DFT results

Crystal, System, Method, Remark, "avg. O Born effective charge (BEC, aa component) [e]", Average Born effective charge of O along the b axis [e], Average Born effective charge of O along the c axis [e]
perovskite (SrZrO3)_8 containing 1 Zr-site Mg and 2 Sr-site La, "stress-free P1 cell, most stable ordering found, pseudocubic frame with a ≤ b ≤ c", PBEsol on r2SCAN+rVV10 geometries, not checked against measurements, -2.70, -2.74, -2.74
perovskite BaZrO3 with 1 Mg for Zr and 2 Nb for Zr in 8 formula units, "lowest arrangement found, stress-free, space group P4/m, pseudocubic axes a ≤ b ≤ c", PBEsol on r2SCAN+rVV10 geometries, not checked against measurements; its symmetry isn't settled, -2.91, -2.90, -2.90
anatase TiO2 co-doped with 4 Mg and 8 Sb on Ti sites per 12 formula units, "most stable configuration found, fully relaxed cell, Cm symmetry, parent anatase axes a ≤ b", PBEsol on r2SCAN+rVV10 geometries, not checked against measurements, -1.98, -1.91, -1.88
perovskite (SrHfO3)_8 cell with La occupying 1 and Li occupying 1 of the Sr positions, "lowest-energy ordering sampled, stress-free Pm structure, pseudocubic axes labeled so that a ≤ b ≤ c", PBEsol on r2SCAN+rVV10 geometries, not checked against measurements, -2.75, -2.71, -2.73